{"formula": "ordered In0.25Ga0.25Al0.5Sb", "sg": "Amm2", "case": "Cd-for-Ga substitution, sublattice concentration 1/4", "xc": "PET-MAD-S 1.6 (machine-learned potential)", "ΔE_sub [eV]": 0.28}
{"formula": "Hf2SeTe3", "sg": "P3m1", "case": "Sb substituting for Te (site 3 of 3), 1 in 12", "xc": "PET-MAD-S 1.6 (machine-learned potential)", "remark": "doubtful: it includes the strain energy of another functional's geometry", "ΔE_sub [eV]": 1.18}
{"formula": "Ir2PtNiSi4", "sg": "Pm", "case": "Ru-for-Ir substitution (next to 2 Ir, 2 Ni and 6 Si), sublattice concentration 1/8", "xc": "DFT-LDA", "remark": "doubtful: it includes the strain energy of another functional's geometry", "ΔE_sub [eV]": 0.44}
{"formula": "SnGe5", "sg": "P3m1", "case": "In-for-Sn substitution, sublattice concentration 1/4", "xc": "DFT-LDA", "ΔE_sub [eV]": 0.22}
{"formula": "RhPtO4", "sg": "Cmmm", "case": "Bi-for-Rh substitution, sublattice concentration 1/4", "xc": "optB88-vdW", "ΔE_sub [eV]": 0.91}
{"formula": "Lu3GaO6", "sg": "R-3", "case": "Pb substituting for Ga (site 2 of 2), 1 in 4", "xc": "r2SCAN+rVV10", "remark": "doubtful: it includes the strain energy of another functional's geometry", "ΔE_sub [eV]": 4.84}
{"formula": "CdI2-type tin diselenide", "case": "Sb-for-Sn substitution, sublattice concentration 1/9", "xc": "DFT (PBE)", "remark": "doubtful: it includes the strain energy of another functional's geometry", "ΔE_sub [eV]": 0.55}
{"formula": "chromium disilicide", "sg": "P6_422", "case": "P-for-Si substitution, sublattice concentration 1/18", "xc": "SevenNet-0+D3(BJ) (machine-learned potential)", "ΔE_sub [eV]": -0.02}
{"formula": "ordered Ge0.25Si0.75", "sg": "P3m1", "case": "Mg-for-Si substitution (next to 1 Ge and 3 Si), sublattice concentration 1/27", "xc": "PET-OMAD-S (machine-learned potential)", "ΔE_sub [eV]": 1.78}
{"formula": "MoP", "sg": "P3m1", "case": "As substituting for P, 1 in 18", "xc": "rVV10", "remark": "doubtful: it includes the strain energy of another functional's geometry", "ΔE_sub [eV]": 1.11}
{"formula": "Al2PAs", "sg": "R3m", "case": "Ge substituting for As, 1 in 7", "xc": "LAK", "remark": "doubtful: it includes the strain energy of another functional's geometry", "ΔE_sub [eV]": 2.46}
{"formula": "ordered Sn0.25Si0.25Ge0.5", "sg": "P3m1", "case": "Al-for-Sn substitution, sublattice concentration 1/9", "xc": "DFT (PBE)", "ΔE_sub [eV]": -0.28}
{"formula": "InBN2", "sg": "P-4m2", "case": "Cd-for-In substitution, sublattice concentration 1/8", "xc": "PET-OMat-S (machine-learned potential)", "ΔE_sub [eV]": 0.70}
{"formula": "Sn3S5Se", "sg": "P3m1", "case": "Cl-for-S substitution (site 1 of 5), sublattice concentration 1/20", "xc": "PET-OMat-S (machine-learned potential)", "remark": "doubtful: it includes the strain energy of another functional's geometry", "ΔE_sub [eV]": -0.58}
{"formula": "BaMgSe2", "sg": "R-3m", "case": "Bi-for-Se substitution, sublattice concentration 1/14", "xc": "PET-OMat-S (machine-learned potential)", "ΔE_sub [eV]": 3.13}
{"formula": "Ge2SiN4", "sg": "Pm", "case": "S substituting for N (site 4 of 8), 1 in 16", "xc": "MACE-MPA-0 (machine-learned potential)", "ΔE_sub [eV]": 2.33}
{"formula": "YBi2O4Br", "sg": "P4/mmm", "case": "S-for-Br substitution, sublattice concentration 1/4", "xc": "DFT (PBE)", "remark": "doubtful: it includes the strain energy of another functional's geometry", "ΔE_sub [eV]": 2.56}
{"formula": "ordered LiTa0.5Nb0.5O3", "sg": "R3", "case": "W-for-Ta substitution, sublattice concentration 1/4", "xc": "DFT (PBEsol)", "ΔE_sub [eV]": 3.20}
{"formula": "AlB5N6", "sg": "Cm", "case": "C-for-N substitution (site 3 of 6), sublattice concentration 1/24", "xc": "PBE+D3(BJ)", "remark": "doubtful: it includes the strain energy of another functional's geometry", "ΔE_sub [eV]": 4.05}
{"formula": "Pb3SnSeTe3", "sg": "P4/mmm", "case": "In-for-Pb substitution (next to 1 Se and 5 Te), sublattice concentration 1/12", "xc": "PW91", "remark": "doubtful: it includes the strain energy of another functional's geometry", "ΔE_sub [eV]": 0.26}
{"formula": "LaAl6", "sg": "P4/nbm", "case": "Ba-for-La substitution, sublattice concentration 1/4", "xc": "AM05", "remark": "doubtful: it includes the strain energy of another functional's geometry", "ΔE_sub [eV]": 1.41}
{"formula": "beta-germanium nitride", "sg": "P6_3/m", "case": "Ga-for-Ge substitution, sublattice concentration 1/12", "xc": "DFT (PBE)", "ΔE_sub [eV]": 0.79}
{"formula": "zinc germanium nitride", "sg": "R3m", "case": "Si-for-N substitution (next to 1 Ge and 3 Zn), ε_biaxial = -0.8%, strain plane (0001) in the ordered-cell basis, doping level 1/14", "xc": "DFT (PBEsol)", "ΔE_sub [eV]": 4.31}
{"formula": "Sn2Si3GeN8", "sg": "Pm", "case": "In substituting for Sn (site 1 of 2), 1 in 4", "xc": "r2SCAN meta-GGA", "ΔE_sub [eV]": 1.59}
{"formula": "AlB2-type VB2", "sg": "P6/mmm", "case": "Mn substituting for V, 1 in 8", "xc": "SevenNet-0 (machine-learned potential)", "ΔE_sub [eV]": 1.26}
{"formula": "ordered In0.5Ga0.25Al0.25Sb", "sg": "P3m1", "case": "Mg-for-In substitution (site 1 of 2), ε_biaxial = -2.4%, strain plane (0001) in the ordered-cell basis, doping level 1/8", "xc": "DFT (PBEsol)", "ΔE_sub [eV]": -0.28}
{"formula": "Zr2Ta5C7", "sg": "C2/m", "case": "B-for-C substitution (site 3 of 4), sublattice concentration 1/21", "xc": "r2SCAN meta-GGA", "ΔE_sub [eV]": 0.03}
{"formula": "ordered Sn0.1Ge0.6Si0.3", "sg": "Cm", "case": "B-for-Si substitution (site 1 of 3), sublattice concentration 1/9", "xc": "PET-MAD-S 1.6 (machine-learned potential)", "ΔE_sub [eV]": 0.62}
{"formula": "ordered Cd0.5Hg0.5Te", "sg": "P-4m2", "case": "Sb-for-Te substitution, sublattice concentration 1/16", "xc": "WC", "remark": "doubtful: it includes the strain energy of another functional's geometry", "ΔE_sub [eV]": 1.11}
{"formula": "ordered Hf0.5Zr0.5N", "sg": "P4/mmm", "case": "C-for-N substitution (next to 2 Hf and 4 Zr), biaxial ε∥ = +1% on (001), doping level 1/16", "xc": "r2SCAN meta-GGA", "remark": "doubtful: it includes the strain energy of another functional's geometry", "ΔE_sub [eV]": 1.21}
{"formula": "Na3AgIn2", "sg": "Fd-3m", "case": "Au-for-Ag substitution, sublattice concentration 1/4", "xc": "rev-vdW-DF2", "remark": "doubtful: it includes the strain energy of another functional's geometry", "ΔE_sub [eV]": -0.52}
{"formula": "boron thiophosphate", "sg": "I-4", "case": "Si-for-B substitution, sublattice concentration 1/5", "xc": "PET-OMat-S (machine-learned potential)", "ΔE_sub [eV]": -0.18}